At the PBEsol level, Ti substituting for P in SrSnP2O8 [C2/m] (1 in 6) shows a calculated widest gap near the Fermi level of 3.708 eV and a calculated gap between filled and empty levels of 0.100 eV. Experiment gives undoped SrSnP2O8 (phase not stated) an optical gap of 3.76 eV (UV absorption edge, UV-Vis absorption). According to vdW-DF2, a neutral aluminum monovacancy (V_Al) (site 5 of 5) in Al5Ga2P4As3 [#1] (28-atom simulation cell) (remark: doubtful: the moment doesn't fit the electron count, so bands are partly filled on this k-mesh) has a net spin moment of the cell of 0.668 μB and a largest spin moment on one atom of 0.103 μB.